Crystal, Space group, Method, Volume [Å³/atom]
Co4Sc3GaCr4O16, P2, r²SCAN, 10.8